Computed values

Task: estimate the PBEsol result for Ti3Mo2Al [P4/mmm].
Answer: atomic volume 16 Å³/atom

Task: estimate the r2SCAN result for CsPdCl3 [C2/m] (lattice fixed to that of CsPdBr3) (remark: without LO-TO splitting).
Answer: maximum zone-center phonon frequency (no LO-TO splitting) 332 cm⁻¹

Task: estimate the r2SCAN result for LaAuCdSb2 [P3m1].
Answer: enthalpy of formation -0.7 eV/atom

Task: estimate the SOGGA result for Sn2Ge3 [C2/m] (remark: doubtful: it includes the strain energy of another functional's geometry).
Answer: enthalpy of formation 0.0 eV/atom

Task: estimate the HSE06 result for Zr3Mo2 [R-3m] (lattice fixed to that of Ti3Mo2).
Answer: density of states within about 0.2 eV of the Fermi energy 0.738 states/eV per atom

Task: estimate the CAM-B3LYP result for Zn3InAlSe6 [R3].
Answer: theoretical band gap 4.9 eV

Task: estimate the PBEsol result for InB4P5 [Imm2].
Answer: incompressibility 131 GPa

Q: What does vdW-DF2 give for Mg2Pt4Zn2B [I4/mmm]?
A: The density of states within about 0.2 eV of the Fermi energy is 0.404 states/eV per atom.

Q: What does LDA give for HfRhBi [F-43m] (remark: without LO-TO splitting)?
A: The maximum zone-center phonon frequency (no LO-TO splitting) is 192 cm⁻¹.

Q: What does rVV10 give for ZrHf2SSe5 [P3m1]?
A: The atomic volume is 25 Å³/atom.

Q: What does MACE-MPA-0+D3(BJ) (machine-learned potential) give for Y2H2SeS3 [Pm]?
A: The enthalpy of formation is -1.4 eV/atom.

Q: What does LDA give for dolomite-type BaB2SnO6 (remark: doubtful: it includes the strain energy of another functional's geometry)?
A: The enthalpy of formation is -2.8 eV/atom.

Q: What does optB88-vdW give for L12 MnNi3 [Pm-3m] (+1.6% biaxial strain parallel to (001))?
A: The net spin moment is 1.2 μB/atom.
Experimentally, unstrained MnNi3 (Cu3Au type, Pm-3m) has a saturation moment per atom of 1.1 μB (0 K, ordered).

Task: estimate the PET-OMat-S (machine-learned potential) result for Pt2CuIn [Pmmm].
Answer: enthalpy of formation -0.3 eV/atom

Task: estimate the SevenNet-0 (machine-learned potential) result for TaAlC2 [P4/mmm].
Answer: incompressibility 221 GPa

Task: estimate the r2SCAN result for HfPd6Zn [P4/mmm] (+1.5% biaxial strain in the (001) plane).
Answer: lattice constant a 4.004 Å, lattice parameter c 7.634 Å, density 11.97 g/cm³, mean nearest-neighbor separation 2.754 Å, minimum first-shell distance around Hf 2.790 Å and longest Hf–neighbour distance in the first coordination sphere 2.831 Å